Calculated properties

[DFT (PBEsol)] ErMgZn2 [Fm-3m]: full-QHA α_V/3 at room temperature (PBEsol) = 16.8 10⁻⁶/K, PBEsol percentage of the other modes' thermal expansion cancelled at room temperature by phonons that stiffen on expansion = 0.0 %, PBEsol adiabatic pressure derivative of temperature (∂T/∂p)_S at room temperature = 6.5 K/GPa
[r2SCAN meta-GGA] Hg4Li3Rh [Im-3m]: mean atomic volume = 17 Å³ per atom
[HSE06 hybrid DFT] AgNO3 (silver nitrate) [R3m]: calculated E_g (direct) = 4.09 eV
[r2SCAN meta-GGA] Ca2MgN3Ni3 [P-62m]: magnetization M = 0.0 Bohr magnetons per atom